Calculated properties

r2SCAN with half a core hole run on amorphous InGaZnO4 of low density (5.53 g/cm³), O atom (neighbours Ga at 1.85 Å (which has 4 O), Zn at 1.87 Å (3 O), Zn at 1.97 Å (4 O)), defect-free, quenched sample 3, 1 eV broadening, energy scale calibrated to ZnO's measured peak (remark: such values missed their lab check; a learned potential made the glass) finished: onset of the O K-edge absorption (where the cross-section reaches 0.25 Mb) = 532.26 eV, centroid of the O K-edge absorption (over 528 to 548 eV) = 538.99 eV, peak energy of the O K-edge absorption (1st of 3 peaks) = 534.7 eV, peak energy of the O K-edge absorption (2nd of 3 peaks) = 538.1 eV, peak energy of the O K-edge absorption (3rd of 3 peaks) = 542.8 eV